Sc2PBi (space group P63/mmc); GGA-PBEsol; enthalpy of formation: -1.15 eV atom⁻¹
cubic neptunium monophosphide (NpP) (space group Pm-3m); GGA-PBEsol; elastic stiffness coefficient c44: 20.46 GPa; largest single-site spin moment (m_max): 3.330 Bohr magnetons; Poisson's ratio from the Hill-averaged bulk and shear moduli: 0.387; polycrystalline longitudinal sound velocity: 3.559 km/s; polycrystalline transverse sound velocity: 1.527 km/s; Debye temperature (elastic): 194.8 K [measured: NpP (NaCl type, Fm-3m): ordered moment = 2.3 μB (for Np, larger of two moments in 3+3- structure)]